- a free-standing (110) film of 4 cation layers cut from non-polar orthorhombic (Pbcn) HfO2, indexed on a 4.9 × 5.7 × 5.2 Å cell, bare: one-shot HSE06 on r2SCAN+rVV10 orbitals and geometries (remark: not checked against measurements; the k-mesh can miss a band edge) mean ionization potential (IP) of the top and bottom surfaces 7.54 eV, electron affinity averaged over both surfaces 1.53 eV, calculated bandgap energy (counting any surface states) 6.02 eV
- slab model of the orthorhombic Pbcn Hf0.5Zr0.5O2 (010) surface (free-standing, 6 cation layers), indices in the a, b, c = 4.9, 5.7, 5.2 Å setting, Hf/Zr alternating plane by plane, after adsorption of 1 H2O per side per 26 Å² cell: HSE06 on r2SCAN+rVV10 geometries (remark: not checked against measurements; it may have no barrier to the lower form; sensitive to the arrangement of H; only metastable; the k-mesh can miss a band edge) ionization potential (IP) at the face with the higher vacuum level 8.31 eV, IE (lower-E_vac face) 7.94 eV, E_vac − E_CBM at the surface with the higher vacuum level 2.46 eV, E_vac − E_CBM on the side where the vacuum level is lower 2.09 eV, calculated bandgap energy (counting any surface states) 5.85 eV
- polar o-phase (Pca21) ZrO2 (010) film with 4 layers of metal ions and vacuum on both sides, polar c direction, relaxed lateral lattice parameters, as-cut area basis, both faces bare: r2SCAN+rVV10 (remark: not checked against measurements; the k-mesh can miss a band edge) mean ionization potential (IP) of the top and bottom surfaces 7.49 eV, electron affinity averaged over both surfaces 3.43 eV, calculated bandgap energy (counting any surface states) 4.05 eV